zinc-blende BAs, copper on the boron site, spin magnetic moments of 2 and 1 μB in charge states 0 and -1, respectively; DD-r2SCAN (remark: the spin is unsure; from an extrapolated curve; such barriers missed their lab check, and real ones can be far lower); classical h⁺ capture barrier (CCD curve crossing, q_initial = -1) 0.49 eV
cubic Y2O3, iron on the yttrium site, at the Y site with 6 O neighbors (average distance 2.28 Å), spin moment 5 μB in the 0 charge state and 4 μB in the -1 charge state; HISS (remark: the host also self-traps holes; such barriers missed their lab check, and real ones can be far lower); classical h⁺ capture barrier (CCD curve crossing, q_initial = -1) 0.97 eV; Marcus activation energy for hole capture by the defect in charge state -1 0.91 eV
sinoite (Si2N2O), antisite oxygen on the nitrogen sublattice, spin magnetic moments of 0 and 1 μB in charge states -1 and -2, respectively, metastable in charge state -1; HISS (remark: one charge is never the lowest (negative U); such barriers missed their lab check, and real ones can be far lower); ΔEb for electron capture, q = -1 (classical, from potential energy curves along the configuration coordinate) 0.29 eV
3C-GaP, hafnium on the gallium site, spin magnetic moments of 1 and 2 μB in charge states 0 and -1, respectively; r2SCAN meta-GGA (remark: such barriers missed their lab check, and real ones can be far lower); ΔEb for electron capture, q = 0 (classical, from potential energy curves along the configuration coordinate) 0.01 eV; Marcus-theory energy barrier to electron capture, initial charge 0 0.01 eV
HfSiO4 (I41/amd), N on O's site, net spin 1 μB at charge 0 and 0 μB at charge -1; r2SCAN meta-GGA (remark: from an extrapolated curve; such barriers missed their lab check, and real ones can be far lower); classical h⁺ capture barrier (CCD curve crossing, q_initial = -1) 0.11 eV
tetragonal SrTiO3, cadmium on the titanium site, spin magnetic moments of 1 and 0 μB in charge states +1 and 0, respectively, metastable in charge state 0; HISS (remark: depends on the cell's size; may include a distortion of the host itself; such barriers missed their lab check, and real ones can be far lower); ΔEb for electron capture, q = +1 (classical, from potential energy curves along the configuration coordinate) 0.37 eV
ZnTe (F-43m), antimony on the zinc site, spin magnetic moments of 0 and 1 μB in charge states +1 and 0, respectively; DD-r2SCAN (remark: one vibration describes it poorly; from an extrapolated curve; such barriers missed their lab check, and real ones can be far lower); ΔEb for electron capture, q = +1 (classical, from potential energy curves along the configuration coordinate) 0.06 eV
baddeleyite-type HfO2, pair made of the oxygen vacancy and nitrogen on the oxygen site, first O site 4-coordinate by Hf, mean 2.20 Å, second O site 4-coordinate by Hf, mean 2.20 Å, spin-only moments 0 μB (charge -1) and 1 μB (charge -2), charge -2 in a higher-lying local minimum; DD-r2SCAN (remark: the pair isn't bound at some charges; from an extrapolated curve; such barriers missed their lab check, and real ones can be far lower); ΔEb for electron capture, q = -1 (classical, from potential energy curves along the configuration coordinate) 0.03 eV; Marcus-theory energy barrier to electron capture, initial charge -1 0.04 eV
4H-SiC, pair made of a nitrogen interstitial and sulfur on the carbon site, at the h site of C, total magnetic moment 0 μ_B for q = +1 and 1 μ_B for q = 0, metastable configuration for q = 0; HSE06 hybrid DFT (remark: one charge is never the lowest (negative U); such barriers missed their lab check, and real ones can be far lower); classical h⁺ capture barrier (CCD curve crossing, q_initial = 0) 2.25 eV
monoclinic ZrO2 (P21/c), Sb on Zr's site, net spin 1 μB at charge 0 and 0 μB at charge -1; HSE06 hybrid DFT (remark: one charge is never the lowest (negative U); such barriers missed their lab check, and real ones can be far lower); ΔEb for electron capture, q = 0 (classical, from potential energy curves along the configuration coordinate) 0.43 eV; Marcus-theory energy barrier to electron capture, initial charge 0 0.40 eV
cubic Sc2O3 (Ia-3), scandium vacancy, at the Sc site with 6 O neighbors (average distance 2.12 Å), spin moment 0 μB in the +1 charge state and 1 μB in the 0 charge state; HISS (remark: the spin is unsure; may be a broken-symmetry spin state; from an extrapolated curve; such barriers missed their lab check, and real ones can be far lower); classical h⁺ capture barrier (CCD curve crossing, q_initial = 0) 0.00 eV
β-Si3N4, technetium on the silicon site, spin magnetic moments of 2 and 3 μB in charge states -3 and -4, respectively, metastable in charge state -3; r2SCAN meta-GGA (remark: one charge is never the lowest (negative U); an unsure charge correction; one vibration describes it poorly; such barriers missed their lab check, and real ones can be far lower); ΔEb for electron capture, q = -3 (classical, from potential energy curves along the configuration coordinate) 0.36 eV; Marcus-theory energy barrier to electron capture, initial charge -3 0.08 eV; Marcus activation energy for hole capture by the defect in charge state -4 0.94 eV